PET-MAD-S 1.6 (machine-learned potential) predicts that the point defect V_Zn× in Cd1 Se3 Zn2 (I-4m2) (30-atom cell, μi = μi(pure element)) has a defect formation energy of 3.44 eV.